Computed values

- C2H12F6N6Ti (#12), (001) biaxial strain, ε = +1.2%: evGW@r2SCAN calculated bandgap energy 8.92 eV
- paratellurite (tellurium dioxide), (001) biaxial strain, ε = +3%: WC calculated bandgap energy 2.76 eV; vs lab value: unstrained TeO2 (α, P41212): optical gap 3.75 eV
- aluminum monoselenide (AlSe) (#186), same cell size and shape as GaSe: RS-DDH calculated bandgap energy 1.89 eV
- Ir3Mo (#194), (0001) biaxial strain, ε = -1.5%: HSE06 calculated bandgap energy 0.00 eV
- W3MoPb6O18 (#146), same cell size and shape as Ba6MoW3O18: MS0 calculated bandgap energy 2.72 eV
- C4H7BrINS2 (#9), uniaxially strained by -1.5% along [100]: M08-HX calculated bandgap energy 5.97 eV
- NiTa2VSi4 (#25), 3 GPa: HSE12s calculated bandgap energy 0.00 eV
- TiZrSe6 (#2): HSE06+D3(BJ) calculated bandgap energy 0.49 eV